Q: What does r2SCAN give for a random alloy of Co0.5Rh1.5Si in Pnma?
A: The formation energy is -0.63 eV atom⁻¹.